Calculated properties

LDA run on MnPSe3 (C2/m) (remark: doubtful: it includes the strain energy of another functional's geometry) finished: formation energy = -0.2 eV/atom
vdW-DF run on BaSrTiNbO6 (Pmmm, orthorhombic) (remark: doubtful: it includes the strain energy of another functional's geometry) finished: formation energy = -3.3 eV/atom
PBE+D3(BJ) run on Sb8Te4SeS7 (Pm, monoclinic) finished: formation energy = -0.2 eV/atom
MACE-MPA-0 (machine-learned potential) run on IrRuSe4 (P21/c) finished: formation energy = -0.4 eV/atom